Computed values

compound & space group & case & functional & remark & ²⁹Si principal hyperfine coupling constant (smallest in magnitude) [MHz] & ²⁹Si hyperfine parameter A$_2$ (principal values ordered by magnitude) [MHz] & ²⁹Si HF tensor principal value A$_{ii}$ (largest in magnitude) [MHz] \\
\hline
4H-SiC & P63mc & interstitial Mo, 4H polytype, charge +3, spin 3/2, about C3v symmetry, nucleus: Si with 4 C at 1.87 to 1.88 Å, 3.97 Å from the atom with the most spin, mean of 3 alike & HSE06 & the ground state is unsure; the isotropic part lacks core polarization & 4.82 & 4.85 & 5.32 \\
diamond cubic Si & Fd$\bar{3}$m, #227 & complex formed by a substitutional Se dopant and a substitutional Au dopant, charge +1, spin 1, about C3v symmetry, nucleus: Si with 4 Si at 2.35 to 2.36 Å, 5.84 Å from the atom with the most spin, mean of 3 alike & HSE06 & the ground state is unsure; the isotropic part lacks core polarization & -4.40 & -4.54 & -8.73 \\